- ZnInPTe (space group R3m): DFT-PBEsol mean electron effective mass 0.05 electron masses
- ZrPtS₄ (space group P2/m): TASK mean electron effective mass 0.49 electron masses
- NaLiZnS₂ (space group P3m1): hybrid DFT (HSE06) mean electron effective mass 0.23 electron masses
- NaAu₃TiTe₄ (space group P4̄3m): DFT (r2SCAN) mean electron effective mass 0.36 electron masses
- SnZrO₃ (space group Amm2), +0.5% isotropic strain within the (010) plane: hybrid DFT (HSE06) mean electron effective mass 0.36 electron masses
- Ag5Te2Cl (space group C2/m), on the lattice of Ag5Se2Cl: DFT (r2SCAN) mean electron effective mass 0.19 electron masses
- Ag3SO4F (space group P-43m), -3.6% biaxial strain in the (001) plane, other dimensions held: DFT (r2SCAN) mean electron effective mass 0.43 electron masses
- MgHgZnTe₃ (space group Imm2), sheared by +1.8% between the [010] and [001] axes: MS-B86bl mean electron effective mass 0.08 electron masses